{"formula": "α-cristobalite SiO2(101) with 4.9 single silanols per nm²", "case": "band of the wag of CH2 bonded to two C (mixed with the C-C stretch of CH bonded to two C and Ru; bend of CH bonded to two C and Ru; one mode per cell) at the reacting site before the step O-Ru(EtCp)* + N2H4 → O-Ru(NHNH2)* + EtCpH (earlier: Ru(EtCp)(dmpd) binds at O-H and loses dmpd as Hdmpd; dmpd = 2,4-dimethylpentadienyl), 1.6 nm² cell", "xc": "r2SCAN+rVV10", "remark": "such values missed their lab check in r2SCAN+rVV10", "harmonic frequency [cm⁻¹]": 1326}